{"formula": "ordered Cd0.5Zn0.5Se", "sg": "P-4m2, tetragonal", "xc": "LDA", "total-energy difference E − E_R3m [meV per atom]": -12.16}
{"formula": "SiC", "sg": "P63/mmc", "xc": "non-SCC DFTB (tight binding)", "total-energy difference E − E_R3m [meV per atom]": 1119}
{"formula": "SnC (tin carbide)", "sg": "P63mc, hexagonal", "case": "input structure: variant 2 in space group P63mc", "xc": "PET-MAD-S 1.6 (machine-learned potential)", "total-energy difference E − E_R3m [meV per atom]": -0.09}
{"formula": "4H-zinc sulfide", "case": "starting from the P63mc structure", "xc": "PET-OMAD-S (machine-learned potential)", "total-energy difference E − E_R3m [meV per atom]": 0.24}
{"formula": "ordered Mg0.5Zn0.5O", "sg": "P3m1, trigonal", "xc": "r²SCAN", "remark": "doubtful: it includes the strain energy of another functional's geometry", "total-energy difference E − E_R3m [meV per atom]": -18.75}
{"formula": "cubic potassium niobate", "xc": "GGA-PBEsol", "remark": "doubtful: it includes the strain energy of another functional's geometry", "total-energy difference E − E_R3m [meV per atom]": 3.12}
{"formula": "ordered Cd0.5Zn0.5S", "sg": "P-4m2, tetragonal", "xc": "LDA+U", "total-energy difference E − E_R3m [meV per atom]": -14.79}
{"formula": "4H-germanium carbide", "case": "starting from the P63mc structure", "xc": "GGA-PBEsol", "total-energy difference E − E_R3m [meV per atom]": 0.14}
{"formula": "InTe (indium monotelluride)", "sg": "P63/mmc, hexagonal", "xc": "RPBE", "remark": "doubtful: it includes the strain energy of another functional's geometry", "total-energy difference E − E_R3m [meV per atom]": 81.06}
{"formula": "ordered CdSe0.5Te0.5", "sg": "P3m1, trigonal", "xc": "MS2", "total-energy difference E − E_R3m [meV per atom]": 1.59}
{"formula": "ilmenite cadmium metastannate", "sg": "R-3, rhombohedral", "xc": "GGA-PBEsol", "total-energy difference E − E_R3m [meV per atom]": -229.8}
{"formula": "CaBi2O4", "sg": "Fd-3m", "xc": "GGA-PBEsol", "remark": "doubtful: it includes the strain energy of another functional's geometry", "total-energy difference E − E_R3m [meV per atom]": 33.28}
{"formula": "InSe (indium monoselenide)", "sg": "F-43m, cubic", "xc": "LDA", "remark": "doubtful: it includes the strain energy of another functional's geometry", "total-energy difference E − E_R3m [meV per atom]": 280.7}
{"formula": "gamma-CuI", "sg": "F-43m", "xc": "LDA", "total-energy difference E − E_R3m [meV per atom]": -0.42}
{"formula": "BiMnO3 (bismuth manganite)", "sg": "P4mm, tetragonal", "xc": "LDA", "remark": "doubtful: it includes the strain energy of another functional's geometry", "total-energy difference E − E_R3m [meV per atom]": 13.80}
{"formula": "hexagonal GeSb2Te4", "sg": "R-3m", "xc": "r²SCAN", "remark": "doubtful: it includes the strain energy of another functional's geometry", "total-energy difference E − E_R3m [meV per atom]": 129.4}